r2SCAN predicts that La2Rh2Sn3 (C2/m) has a density of states at the Fermi level with spin-orbit coupling of 0.62 per eV per atom.